{"compound": "L12 AuTi3(111) surface", "system": "9.3-Å-thick slab", "method": "r²SCAN", "surface formation energy [J m⁻²]": 1.97}
{"compound": "M'-type yttrium tantalate(010) surface", "system": "11.1-Å-thick slab", "method": "HSE06@PBE", "CBM depth below vacuum [eV]": 2.69}
{"compound": "BaHfS3", "space_group": "P3m1", "system": "(11-20) surface, 4.4 Å film", "method": "GGA-PBE", "CBM depth below vacuum [eV]": 2.57}
{"compound": "MnGe", "space_group": "P213", "system": "(001) surface, 4.8 Å film", "method": "GGA-PBEsol", "electron work function [eV]": 4.59}
{"compound": "tetragonal ordered LiBr0.5Cl0.5", "space_group": "P4/mmm", "method": "r²SCAN", "average volume per atom [Å3/atom]": 18.8}
{"compound": "SnGeS3Se", "space_group": "C2/m", "system": "neutral S vacancy (next to 2 Ge and 1 Sn), 24-atom cell", "method": "LDA", "mean outward displacement of first-shell atoms from the defect site [Å]": 0.097, "maximum host-atom displacement [Å]": 0.738}
{"compound": "Ta2CrWN4", "space_group": "Pm", "method": "GGA-PBE", "remark": "doubtful: it includes the strain energy of another functional's geometry", "formation energy referenced to the P-6m2 phases of TaWN2 and TaCrN2 [meV/atom]": -45.88}
{"compound": "trigonal ordered Sc0.5Ga0.5N(11-20) surface", "space_group": "P3m1", "system": "10.1-Å-thick slab", "method": "HSE", "CBM depth below vacuum [eV]": 2.03}